First-principles data

compound & symmetry & case & theory & remark & result & experimental value \\
\hline
Si₃GeO₈ & C2 & - & rigid-ion Morse (force field) & - & volume per atom 14.5 Å³/atom & - \\
MoW₄(010) & Fmmm & d_slab = 9.0 Å & DFT-PBE & - & specific surface energy 3.15 J/m² & - \\
Mn₂LaGe₂ & I4/mmm & neutral V_Ge, pure-element reservoirs, 25-atom supercell & DFT-PBE & - & ΔEf 2.97 eV & - \\
Si2CGe & Cm & N substituting for C (site 1 of 2), 25% N & PBE+D3(BJ) & - & average DOS within approximately ±0.4 eV of the Fermi level 0.153 states/eV per atom & - \\
L12 Pt3Mn & Pm-3m & (111) surface, 4.5 Å film & DFT-PBE & - & workfunction 5.16 eV & - \\
Cd2ZnHgSSe3 & Pm & As substituting for Se (next to 1 Cd, 2 Hg and 1 Zn), 1 in 12 & PET-OMAD-S+D3(BJ) (machine-learned potential) & - & substitution energy 1.41 eV & - \\
Al₄As₃Sb & Cm & neutral Hᵢ, biaxially strained by +1.2% in the (101̄0) plane (ordered-cell indices), supercell of 32 atoms, chemical potentials of the pure elements & r²SCAN+D4 & doubtful: it includes the strain energy of another functional's geometry & ΔEf 1.69 eV & - \\
Zr₄CN₃ & P2/m & Se_N (site 1 of 3), 1-in-12 replacement & DFT-r2SCAN & - & length of lattice vector a 5.622 angstrom; b lattice parameter 3.248 angstrom; c 5.634 angstrom; average distance from the dopant site to its 6 nearest neighbors 2.544 angstrom; volumetric strain based on volume per atom 4.336 % & - \\
Al2CTe & - & (11-20) film, about 7 Å thick (on the ordered crystal's own axes), with Se for the outermost Te & DFT-HSE06 & - & EA 3.77 eV & - \\
Sn₃S₂Se₄ & Cm & two-dimensional crystal, number of layers: 1 & MACE-MPA-0+D3(BJ) (machine-learned potential) & - & cleavage energy 0.37 J/m² & - \\
InAl₃N₄ & Pmmm & - & HSE06@PBE & - & theoretical band gap Eg 3.91 eV & - \\
GeAsSe & Pnna & two-dimensional crystal, number of layers: 1 & DFT-HSE06 & - & EA 3.47 eV & - \\
Al₃In₂As₄Sb(112̄0) & R3m & d_slab = 8.4 Å & DFT-PBEsol & - & specific surface energy 0.60 J/m² & - \\
B2 nickel monoaluminide & Pm3̄m & neutral V_Ni, supercell size: 32 atoms, chemical potential limit: Ni-rich & DFT-PBE & doubtful: it includes the strain energy of another functional's geometry & ΔEf 1.07 eV & - \\
PtPdTe₂(112̄0) & P3̄m1 & d_slab = 10.5 Å & DFT-PBE & doubtful: it includes the strain energy of another functional's geometry & specific surface energy 0.45 J/m² & - \\
rock-salt magnesium selenide & Fm3̄m & - & HSE06@PBE & - & theoretical direct band gap 3.540 eV & MgSe (zincblende, F-43m): band gap 4.0 eV \\
W₂Ta₂GeSi₇ & Imm2 & - & DFT-PBE & - & average DOS within approximately ±0.4 eV of the Fermi level 0.266 states/eV per atom & - \\
NiAs-type chromium(II) telluride(101̄0) & P6₃/mmc & d_slab = 14.0 Å & DFT-PBEsol & - & average nearest-neighbor distance 2.775 angstrom; distance between the top and bottom atomic planes of the slab 12.93 angstrom; minimum distance between any two atoms 2.766 angstrom & - \\
PdPtSi₂(010) & Pmc2₁ & d_slab = 12.2 Å & DFT-PBE & - & specific surface energy 1.87 J/m² & - \\
ZrHfSiGeO₈ & I4̄m2 & - & DFT-PBEsol & doubtful & effective mass of electrons 0.63 m₀ & - \\
Si₅C₂Ge₃ & Cm & P_C (site 1 of 2), 1-in-6 replacement & DFT (LDA) & - & substitution energy -1.80 eV & - \\
zirconium titanate (ZrTiO₄) & P2/c & (001) surface, d_slab = 10.2 Å & vdW-DF-cx & - & ionisation energy 6.20 eV & - \\
lead zirconate titanate 50/50 (Pb₂ZrTiO₆) & Amm2 & (010) surface, d_slab = 8.0 Å & DFT (LDA) & doubtful: it includes the strain energy of another functional's geometry & specific surface energy 0.97 J/m² & - \\
InCsTe₃(010) & P2₁/c & d_slab = 6.6 Å & PET-OMat-S (machine-learned potential) & - & specific surface energy 0.07 J/m² & - \\